interstitial C at the Σ27 35.4° asymmetric GB (1 4̄ 1)/(1̄1 4̄ 5) in fcc Ir, MLIP stability rank 47/148 (rank 1 most stable), solute coverage 1.06 atoms/nm² by r2SCAN meta-GGA (remark: not checked against measurements) → segregation energy relative to the most stable bulk Ir site (negative = bound) -1.27 eV